Calculated properties

formula, space group, system, functional, remark, formation energy with Fermi level in mid gap [eV], most stable charge with Fermi level in mid gap [e]
Al₃YN₄, Cm, "Re-on-Y substitution, ordered compound, μi set to the pure elements", rev-vdW-DF2 with HSE06 band edges, not checked against measurements, 3.62, 1